{"compound": "Ru", "space_group": "P6₃/mmc", "system": "[1̄21̄0] step on the (101̄0) surface, 1 ML high, unreconstructed", "method": "LDA on rescaled PBEsol geometries", "remark": "not checked against measurements; not resolved from the numerical error", "prefactor A of the repulsive energy per unit length A/w² between steps a distance w apart [meV Å]": 443}
{"compound": "W", "space_group": "Im-3m", "system": "step along [1-10] on the (110) surface, unreconstructed, one layer high", "method": "LDA on rescaled PBEsol geometries", "remark": "not checked against measurements; not resolved from the numerical error", "prefactor A of the repulsive energy per unit length A/w² between steps a distance w apart [meV Å]": -181}
{"compound": "Cu", "space_group": "Fm-3m", "system": "open step along [11-2] on the (111) surface, unreconstructed, one layer high", "method": "LDA on rescaled PBEsol geometries", "remark": "not checked against measurements; fitted to a few narrow terraces", "prefactor A of the repulsive energy per unit length A/w² between steps a distance w apart [meV Å]": 147}